Calculated properties

Calculations on ZnAg₃Y₄(110) in No. 123 (7.5 Å film) with r2SCAN+D3(BJ) yield a work function of 3.37 eV. With DFT-HSE06, we obtain for a (101) film of ScY₃Mg₂ (about 14 Å thick ({301} on the underlying tetragonal axes), with In for the outermost Mg) a density of states within about 0.2 eV of the Fermi level of 0.866 states/eV per atom. With DFT-PBEsol, we obtain for Sn₃TiSr(11-20) in No. 194 (3.5 Å film) a surface energy of 1.15 J/m2. With DFT-r2SCAN, we obtain for SnCd₂GeP₄(100) in No. 82 (11.6 Å film) a mean distance to the nearest neighbour of 2.393 Å, a distance between the film's outermost nuclei of 11.61 Å and a shortest distance between two atoms of 2.207 Å. Calculations on a neutral Au vacancy (VAu) in Au₂Hf in No. 139 (27-atom cell) with DFT-r2SCAN yield a density of states within about 0.4 eV of the Fermi level of 0.456 states/eV per atom. With DFT-HSE06, we obtain for Fe at the Co position (FeCo) in CoTaZrSi₂ in No. 119 (1 in 5) (remark: doubtful: it includes the strain energy of another functional's geometry) a substitution energy of 0.16 eV. Calculations on In₃ZnMg₆Ca₄ in No. 1 with DFT-HSE06 yield a volume of 26.9 Å³/atom. Calculations on a (100) film of ScAu8Ag2 (about 14 Å thick (on the ordered crystal's own axes)) with DFT-PBEsol yield a work function of 4.49 eV. With r2SCAN+D3(BJ), we obtain for a sheet of Sb₆S₄Te₅ in No. 8 (1 layer) an energy of formation of -0.13 eV/atom. With HISS, we obtain for SrHOBr(010) in No. 12 (6.4 Å film) a calculated band gap of 5.87 eV. Calculations on a neutral Nb-on-Mo antisite (NbMo) (next to 6 As, 3 Mo and 2 Nb) in Mo₃NbAs₆ in No. 8 (30-atom cell) with DFT-r2SCAN yield a mean outward shift of the defect site's first shell of neighbours of 0.024 Å and a largest shift of a host atom of 0.041 Å. With DFT-HSE06, we obtain for a neutral Pb-on-Te antisite (PbTe) (site 2 of 3) in Pb₇SeTe₆ in No. 139 (28-atom cell, from the pure elements) (remark: doubtful: it includes the strain energy of another functional's geometry) a defect formation energy of 1.87 eV. With r2SCAN+SOC, we obtain for a neutral Rh-on-Al antisite (RhAl) in Al₃Cu₂RhHf₃ in No. 157 (54-atom cell) a density of states within about 0.4 eV of the Fermi level of 0.604 states/eV per atom. Calculations on GaIn₃N₂As₂ in No. 8 with r2SCAN+D4 yield a calculated band gap of 0.00 eV. Calculations on dihafnium silicide(10-10) in No. 189 (18.8 Å film) with DFT-HSE06 yield a work function of 3.85 eV. Calculations on Sn at the Ga position (SnGa) (5-fold site) in gallium oxide in No. 160 (1 in 14) with DFT-PBEsol yield a calculated widest gap near the Fermi level of 1.420 eV and a calculated gap between filled and empty levels of 0.000 eV. In the lab, undoped Ga2O3 (β, monoclinic) shows a band gap of 4.6 eV (direct, approximate). Calculations on a neutral S-on-Te antisite (STe) in PtSTe in No. 12 (36-atom cell) with DFT-HSE06 yield a density of states within about 0.4 eV of the Fermi level of 0.154 states/eV per atom. Calculations on the (001) surface of IrAl3 in Cmcm (8.4 Å film) with DFT-r2SCAN yield a mean distance to the nearest neighbour of 2.533 Å, a distance between the film's outermost nuclei of 7.803 Å and a shortest distance between two atoms of 2.522 Å. With DFT (LDA), we obtain for BiYLi₂Te₄ in No. 10 a calculated widest gap near the Fermi level of 1.240 eV and a calculated gap between filled and empty levels of 1.240 eV. With DFT-HSE06, we obtain for CuRbCs₄Sb₂(11-20) in No. 166 (12.7 Å film) (remark: doubtful: it includes the strain energy of another functional's geometry) a surface energy of 0.18 J/m2. With HSE06+D3(BJ), we obtain for a sheet of Sb₂SSeI₂ in No. 6 (2 layers) a mean electron mass of 0.28 m_e. With DFT-r2SCAN, we obtain for a neutral Se vacancy in HgGa2Se2Te2 in C2 (35-atom cell, from the pure elements) a defect formation energy of 2.33 eV. Calculations on NiCo₂Ru₃ in No. 156 with DFT-r2SCAN yield an energy of formation of 0.10 eV/atom. Calculations on vanadium at the Nb position (site 1 of 4) in IrWNb₆ in No. 38 (1 in 24) with PET-OMat-S (machine-learned potential) yield a substitution energy of 0.16 eV.